Tersoff (force field) predicts that Si$_5$C (No. 119) (ε_[001] = -2%, uniaxial) (remark: doubtful: it relaxed to a cell whose proportions differ from the given one's by over 8%) has a volume per atom of 16.1 Å³/atom.
GGA-PBEsol gives hexagonal close-packed Al a density of electronic states g(E) within roughly 0.2 eV on either side of the Fermi level of 0.409 states/eV per atom and a mean Fermi velocity ⟨v$_F$⟩ of 15.09 10⁵ m/s.
GGA-PBEsol predicts that VNbO$_4$ (No. 119) has a density of 4.812 g/cm^3, a mean nearest-neighbour (NN) spacing of 1.969 Å, a lattice parameter a of 3.857 Å, a cell length c of 9.641 Å and a shortest V nearest-neighbor distance of 1.971 Å.
MACE-MPA-0+D3(BJ) (machine-learned potential) gives ScSi$_2$TaO$_8$ (No. 119) (ε_[001] = +2%, uniaxial) an energy difference ΔE with respect to the unstrained lattice of 4.852 meV/atom and a uniaxial normal stress (compression negative) of 7.235 GPa.
WC gives PtCu (No. 123) a density of electronic states g(E) within roughly 0.2 eV on either side of the Fermi level of 0.907 states/eV per atom and a mean Fermi velocity ⟨v$_F$⟩ of 3.954 10⁵ m/s.
PBE+D3(BJ) gives NbSeTe (No. 186) a density of 7.105 g/cm^3 and a mean nearest-neighbour (NN) spacing of 2.654 Å.
PBEsol+U gives ErNb (No. 187) a density of electronic states g(E) within roughly 0.2 eV on either side of the Fermi level of 1.196 states/eV per atom, a mean Fermi velocity ⟨v$_F$⟩ of 3.112 10⁵ m/s, a spin polarization ratio near the Fermi energy of -5.81 % and a maximum atom-resolved spin moment of 2.991 μB.
GGA-PBEsol gives SnGe$_3$Si$_2$N$_8$ (No. 6) (+0.8% (001) biaxial strain) a volume per atom of 12.4 Å³/atom.
LDA gives Ga3N2Sb (P3m1) (remark: doubtful: the k-mesh, or the interpolation on it, may be too coarse) a density of electronic states g(E) within roughly 0.2 eV on either side of the Fermi level of 0.181 states/eV per atom.
SCAN predicts that Li$_6$PAs (No. 187) (+3% (10$\bar{1}$0) biaxial strain) has an effective mass of electrons of 0.32 m₀.
vdW-DF2 gives Sb$_2$SiO$_5$ (No. 44) a calculated band-gap energy of 0.63 eV.
LDA+U predicts that V2AsPO8 (I-4) (remark: doubtful) has a hole effective mass (harmonic mean over directions) of 6.055 m₀.